First-principles data

PBE predicts that La₂WO₆ (space group I4̄2m) has a formation energy per atom of -2.96 eV/atom. In experiments on La2WO6 (phase not stated), the formation enthalpy is -2807 kJ/mol.
r²SCAN+U predicts that Li₄CoFe₃O₈ (space group R3̄m) has a computed band gap of 1.81 eV.
r²SCAN+U fit to orders predicts that cubic perovskite TlNiF3 (space group Pm-3m) has a spin-wave bandwidth (total-energy mapping method) of 57 meV, a Curie-Weiss temperature from energy mapping of -241 K, a magnon velocity from energy mapping of 20.6 km/s and a T_N^MF (total-energy mapping) of 224 K.
r²SCAN gives Cu₂NiO₄ (space group Imma) a volumetric mass density of 6.10 g/cm^3, a cohesion energy of 4.23 eV/atom and a N(EF) of 0.201 per eV per atom.
r²SCAN+U gives MnClF₂ (space group P4/mbm) a largest atomic magnetic moment of 3.47 μ_B, a saturation magnetic polarisation Js of 0.68 T, an absolute value of the spin polarization at EF of 100 % and an E(lowest non-FM order) − E(FM) of 76 meV per magnetic atom.
r²SCAN gives ZrTa₆B₄C₅ (space group R3̄m) a formation energy per atom of -0.76 eV/atom.
r²SCAN gives Ba₂HfTiO₆ (space group P4mm) a shear modulus G of 101 GPa and an elastic modulus (E) of 249 GPa.
r²SCAN predicts that Ru₇B₆P (space group P6̄) has a volumetric mass density of 9.03 g/cm^3, a signed distance to the hull of all other phases (positive above) of 35 meV per atom, a cohesion energy of 6.40 eV/atom and a N(EF) of 0.31 per eV per atom.
r²SCAN+rVV10 predicts that Rb₂SnO₂ (space group P2₁2₁2₁) has a volumetric mass density of 4.53 g/cm^3, a signed distance to the hull of all other phases (positive above) of -13 meV per atom and a cohesion energy of 3.73 eV/atom.
r²SCAN+U gives ZnMn₄O₅ (space group I4̄m2) a magnetic moment per atom of 0.00 Bohr magnetons per atom.
r²SCAN+D4 predicts that (C₆H₄O₂)(Cl₂) (space group P1̄) has a computed smallest direct band-gap energy Eg,dir of 1.48 eV.
r²SCAN predicts that full-Heusler Rh₂HfIn (remark: the magnetic order is undecided) has a largest atomic magnetic moment of 0.23 μ_B, a saturation magnetic polarisation Js of 0.08 T, an absolute value of the spin polarization at EF of 5 % and an E(lowest non-FM order) − E(FM) of 3 meV per magnetic atom.
HSE06 gives LiScO₂ (space group I4₁/amd) a computed band gap of 5.75 eV.
r²SCAN gives Fe3Os2 (space group R-3m) a formation energy per atom of 0.15 eV/atom.
r²SCAN gives Y₂ZrO₄Te (space group P4/mmm) a volumetric mass density of 6.06 g/cm^3, a signed distance to the hull of all other phases (positive above) of 78 meV per atom and a cohesion energy of 6.80 eV/atom.
r²SCAN predicts that Gd₂ZrPt₂ (space group R3̄) has a cell volume per atom of 23.4 Å³ per atom.
vdW-DF-cx gives Ag₃PSe₄ (space group I4̄) a magnetic moment per atom of 0.00 Bohr magnetons per atom.
r²SCAN+rVV10 predicts that AuI₂Br (space group C2/m) has a magnetic moment per atom of 0.00 Bohr magnetons per atom.
r²SCAN predicts that PdZnAs (space group P6̄2m) has a formation energy per atom of -0.10 eV/atom.
r²SCAN+rVV10 predicts that CsNi(SeH)Se (space group P2₁/m) has a magnetic moment per atom of 0.00 Bohr magnetons per atom.
PBEsol predicts that Rb₂NaMoF₆ (space group Fm3̄m) has a computed smallest direct band-gap energy Eg,dir of 2.01 eV.
r²SCAN gives Na₂MoTcO₆ (space group I4/m) a formation energy per atom of -2.02 eV/atom.
r²SCAN gives CsPt2In (space group I-42d) a computed band gap of 0.23 eV.
r²SCAN gives Ba₃Y₄O₉ (space group R3̄c) a formation energy per atom of -3.48 eV/atom.
HSE06 gives BaLuCuTe₂S (space group Cmcm) a computed smallest direct band-gap energy Eg,dir of 1.79 eV.
r²SCAN predicts that LaPt₃Be₂ (space group P6/mmm) has a magnetic moment per atom of 0.00 Bohr magnetons per atom.
PBE gives BaCa₂FeTe₄Br (space group I4/mcm) a cell volume per atom of 31.5 Å³ per atom.
PBE gives Cs₂KCoCl₆ (space group Fm3̄m) a formation energy per atom of -1.48 eV/atom.
r²SCAN gives Tl₄MoO₅ (space group R3c) a cell volume per atom of 26.4 Å³ per atom.
r²SCAN gives RbNa₂BO₃ (space group Pmmn) (gap: G0W0, wavelength: 589, thickness: 500) a computed Kane energy at the minimum direct band gap of 0.00 eV.
the Bethe-Salpeter equation (on r²SCAN's bands, from HSE06's gap) gives CsCa₂Br₅ (space group I4/mcm) (gap: HSE06) an energy of the lowest optically active exciton (with Eg from HSE06) of 4.69 eV.
HSE06 gives LiOH (space group P1) a computed band gap of 6.52 eV.